{"compound": "barium zincate", "space_group": "P3121", "method": "DFT (r2SCAN)", "ρ_calc [g/cm^3]": 5.80, "E_hull (compound itself excluded from the hull) [meV/atom]": -11, "cohesive energy [eV/atom]": 4.56}
{"compound": "Na2Pb(CO3)2", "space_group": "R-3", "method": "DFT (r2SCAN)", "mean atomic volume [Å^3/atom]": 13.0}
{"compound": "ErMoB4", "space_group": "Cmmm", "method": "DFT (PBE)", "bulk modulus B [GPa]": 220}
{"compound": "Ba2Pd3O4Cl2", "space_group": "I4/mmm", "method": "DFT (r2SCAN)", "ρ_calc [g/cm^3]": 5.29, "E_hull (compound itself excluded from the hull) [meV/atom]": 145, "cohesive energy [eV/atom]": 4.30}
{"compound": "Ba3CeAcO6", "space_group": "P3m1", "method": "DFT (r2SCAN)", "ρ_calc [g/cm^3]": 6.82, "E_hull (compound itself excluded from the hull) [meV/atom]": 26, "cohesive energy [eV/atom]": 5.93}
{"compound": "CaBe2N2", "space_group": "P4/mbm", "method": "DFT (r2SCAN)", "ΔH_f [eV/atom]": -1.23}
{"compound": "ZrPH", "space_group": "P63/mmc", "method": "DFT (PBE)", "magnetic moment per atom [μ_B/atom]": 0.00}
{"compound": "HoO", "space_group": "Fm-3m", "method": "DFT (r2SCAN)", "ρ_calc [g/cm^3]": 11.16, "E_hull (compound itself excluded from the hull) [meV/atom]": 262, "density of states at the Fermi level [per eV per atom]": 0.37}
{"compound": "Li4Ta2O7", "space_group": "I4/mmm", "method": "DFT (r2SCAN)", "mean atomic volume [Å^3/atom]": 10.4}
{"compound": "RbAgS2", "space_group": "P4/mbm", "method": "r2SCAN+rVV10", "magnetic moment per atom [μ_B/atom]": 0.00}
{"compound": "MgCd4TeSe4", "space_group": "I-4m2", "method": "DFT (r2SCAN)", "ρ_calc [g/cm^3]": 5.17, "E_hull (compound itself excluded from the hull) [meV/atom]": 12}
{"compound": "ScRhO3", "space_group": "R3c", "method": "vdW-DF-cx", "magnetic moment per atom [μ_B/atom]": 0.00}
{"compound": "NaBiTc2O6", "space_group": "R32", "method": "hybrid DFT (HSE06)", "calculated smallest valence-to-conduction band separation at the same k-point [eV]": 2.65, "ρ_calc [g/cm^3]": 7.43}
{"compound": "In2SbAs", "space_group": "P-4m2", "method": "DFT (r2SCAN)", "shear modulus [GPa]": 25, "Young's modulus E [GPa]": 64}
{"compound": "SrBePH", "space_group": "P4/nmm", "method": "G₀W₀@r2SCAN", "calculated E_g,dir − E_g (G0W0, no excitonic effects) [eV]": 0.00}
{"compound": "zinc-blende ZnS", "space_group": "F-43m", "method": "hybrid DFT (HSE06)", "calculated band gap [eV]": 3.28, "lab value": "band gap 3.67 eV (zinc-blende, 298 K, direct, optical absorption)"}